1. MnP-type NiSi in Pnma, +1% biaxial strain in the (001) plane: PET-OMat-S (machine-learned potential) energy relative to the unstrained cell 1.828 meV/atom, mean in-plane stress, positive in tension 2.236 GPa
2. Cs2LiLuCl6 in R-3m, +2.4% uniaxial strain along [11-20], other dimensions held: CHGNet 0.3.0+D3(BJ) (machine-learned potential) energy relative to the unstrained cell 1.689 meV/atom, uniaxial stress, positive in tension 0.759 GPa
3. YSc3AlN5 in No. 8, +1% biaxial strain in the (010) plane, other dimensions held: SCAN energy relative to the unstrained cell 2.891 meV/atom, mean in-plane stress, positive in tension 4.086 GPa
4. cubic barium titanium oxide, +1% uniaxial strain along [110], other dimensions held: DFT (PBEsol) energy relative to the unstrained cell 1.243 meV/atom, uniaxial stress, positive in tension 3.296 GPa
5. MoSiC2 in No. 186, +2% biaxial strain in the (10-10) plane, other dimensions held: PET-OMat-S (machine-learned potential) energy relative to the unstrained cell 13.31 meV/atom, mean in-plane stress, positive in tension 8.890 GPa
6. In5AlAs6 in No. 8, +3% uniaxial strain along [100]: DFT (PBE) energy relative to the unstrained cell 5.980 meV/atom, uniaxial stress, positive in tension 2.227 GPa
7. CsO3Cl in No. 31, +4.5% biaxial strain in the (100) plane: DFT (PBE) energy relative to the unstrained cell 1.161 meV/atom, mean in-plane stress, positive in tension 0.205 GPa
8. Hf2Ti3N5 in C2/m, -1.6% biaxial strain in the (001) plane: SevenNet-0 (machine-learned potential) energy relative to the unstrained cell 7.478 meV/atom, mean in-plane stress, positive in tension -7.184 GPa
9. SbGaSe2Te, sheet, +1% biaxial strain in its plane: DFT-LDA energy relative to the unstrained cell 1.514 meV/atom, mean in-plane stress, positive in tension 0.990 N/m
10. Pb3ZrTi2O9 in No. 25, -4.5% biaxial strain in the (010) plane: DFT (PBEsol) energy relative to the unstrained cell 38.24 meV/atom, mean in-plane stress, positive in tension -11.15 GPa
11. delta-MoN in P63mc, -1.5% biaxial strain in the (0001) plane: PET-OMAD-S (machine-learned potential) energy relative to the unstrained cell 7.596 meV/atom, mean in-plane stress, positive in tension -8.474 GPa
12. LaIr3Ge2 in No. 191, +3% uniaxial strain along [1-100]: MACE-MPA-0 (machine-learned potential) energy relative to the unstrained cell 11.71 meV/atom, uniaxial stress, positive in tension 6.804 GPa
13. GaAlO3 in No. 8, +3.6% shear strain between [001] and [010]: SevenNet-0 (machine-learned potential) energy relative to the unstrained cell 1.875 meV/atom, shear stress 1.605 GPa
14. sodium antimonide (Na3Sb) in No. 25, +2.4% uniaxial strain along [010], other dimensions held: SevenNet-l3i5 (machine-learned potential) energy relative to the unstrained cell 1.986 meV/atom, uniaxial stress, positive in tension 0.912 GPa
15. LaAgTi2O6 in No. 123, +3.6% biaxial strain in the (001) plane, other dimensions held: DFT (PBEsol) energy relative to the unstrained cell 36.68 meV/atom, mean in-plane stress, positive in tension 13.27 GPa
16. Pb3Se2Te in No. 15, -1.6% biaxial strain in the (100) plane: MACE-MPA-0 (machine-learned potential) energy relative to the unstrained cell 2.873 meV/atom, mean in-plane stress, positive in tension -0.905 GPa
17. matlockite PbFCl, -2% biaxial strain in the (100) plane: PET-OMAD-S (machine-learned potential) energy relative to the unstrained cell 3.759 meV/atom, mean in-plane stress, positive in tension -1.499 GPa
18. wurtzite beryllium selenide in No. 186, -3% biaxial strain in the (0001) plane: DFT (PBE) energy relative to the unstrained cell 18.75 meV/atom, mean in-plane stress, positive in tension -4.970 GPa
19. Hf2Zr4C3N3 in No. 12, -1.2% biaxial strain in the (100) plane: PET-OMAD-S (machine-learned potential) energy relative to the unstrained cell 5.456 meV/atom, mean in-plane stress, positive in tension -6.106 GPa
20. HfNbTi2O8 in No. 47, -2% biaxial strain in the (100) plane: MACE-MPA-0 (machine-learned potential) energy relative to the unstrained cell 8.304 meV/atom, mean in-plane stress, positive in tension -5.860 GPa
21. CdHgTe2 in No. 156, -2% biaxial strain in the (0001) plane: TPSS energy relative to the unstrained cell 6.052 meV/atom, mean in-plane stress, positive in tension -1.351 GPa
22. Ge2ZrSnO6 in No. 160, +1% biaxial strain in the (10-10) plane: DFT-LDA energy relative to the unstrained cell 1.316 meV/atom, mean in-plane stress, positive in tension 1.714 GPa
23. Pt2Ni2GeSi3 in No. 99, +2% biaxial strain in the (001) plane: PET-OMat-S (machine-learned potential) energy relative to the unstrained cell 6.730 meV/atom, mean in-plane stress, positive in tension 3.889 GPa
24. NaHZnP2O7 in P-1, -1.5% uniaxial strain along [100]: DFT (PBE) energy relative to the unstrained cell 0.586 meV/atom, uniaxial stress, positive in tension -0.982 GPa
25. 19H-silicon carbide in No. 156, +1.2% biaxial strain in the (0001) plane: Vashishta (force field) energy relative to the unstrained cell 4.064 meV/atom, mean in-plane stress, positive in tension 5.140 GPa
26. Cd3Hg2S2Te3 in No. 8, -3% biaxial strain in the (001) plane: r2SCAN meta-GGA (remark: doubtful: it includes the strain energy of another functional's geometry) energy relative to the unstrained cell 21.58 meV/atom
27. w-aluminum nitride, -4.5% biaxial strain in the (11-20) plane, other dimensions held: PBE+D3(BJ) energy relative to the unstrained cell 64.94 meV/atom, mean in-plane stress, positive in tension -23.87 GPa
28. BC8 carbon, -1.2% biaxial strain in the (110) plane: SevenNet-l3i5+D3(BJ) (machine-learned potential) energy relative to the unstrained cell 3.988 meV/atom, mean in-plane stress, positive in tension -9.707 GPa
29. hcp cobalt in No. 194, +1.2% biaxial strain in the (0001) plane: MEAM (force field) energy relative to the unstrained cell 3.556 meV/atom, mean in-plane stress, positive in tension 4.194 GPa
30. Al2RuFeO6 in No. 146, +2.25% biaxial strain in the (0001) plane: PET-OMat-S (machine-learned potential) energy relative to the unstrained cell 11.54 meV/atom, mean in-plane stress, positive in tension 8.140 GPa
31. 2H-tin(IV) sulfide in No. 164, -2.4% biaxial strain in the (0001) plane, other dimensions held: PET-OMAD-S+D3(BJ) (machine-learned potential) energy relative to the unstrained cell 13.62 meV/atom, mean in-plane stress, positive in tension -4.593 GPa
32. InGaSe2 in R3m, -2.4% biaxial strain in the (0001) plane: PBE+D3(BJ) energy relative to the unstrained cell 9.366 meV/atom, mean in-plane stress, positive in tension -2.378 GPa